SrAl2HfO6 (#155), at 8 GPa by DFT-LDA → CBM effective mass 0.79 m0
Ag2FBr (#129) by PBE+D3 → CBM effective mass 0.28 m0
Ba2SnZrO6 (#123) by PBEsol+U → CBM effective mass 0.31 m0
Na6Cl5Br (#65), (010) biaxial strain, ε_∥ = -1.5%, ε_⊥ = 0 by GGA-PBE → CBM effective mass 0.38 m0
Cu4In3GaO8 (#164), (0001)-plane biaxial strain: +0.75% by GGA-PBEsol → CBM effective mass 0.48 m0
RbLiSr2Cl6 (#123), at 3 GPa by RPBE → CBM effective mass 0.61 m0
6H-SiC (#186), (0001)-plane biaxial strain: +1% by GFN1-xTB (tight binding) → CBM effective mass 0.61 m0 [expt.: unstrained SiC (6H, P63mc): electron mass = 0.61 m_e]
ordered Sc0.5Al0.5N (#8), (010)-plane biaxial strain: -1.5% by GGA-PBE → CBM effective mass 0.82 m0
GaAlB2N4 (#156) by GGA-PBEsol → CBM effective mass 0.71 m0
TiSiO4 (C2) by PW91 → CBM effective mass 2.25 m0
hexagonal Rb3Sb (#194) by r2SCAN meta-GGA → CBM effective mass 0.15 m0
ordered GeS0.5Se0.5, two-dimensional structure, biaxial in-plane strain ε = -2.4% by revTPSS (remark: doubtful) → CBM effective mass 0.22 m0
ScCu2GaO4 (#149), (0001)-plane biaxial strain: +1.5% by GGA-PBEsol → CBM effective mass 0.61 m0
Pb2AlTaO6 (#123) by GGA-PBEsol (remark: doubtful) → CBM effective mass 0.41 m0
GaSe, two-dimensional structure, at the lattice parameters of GaTe by GGA-PBE → CBM effective mass 0.14 m0
LiInO2 (#166) by GGA-PBEsol → CBM effective mass 0.32 m0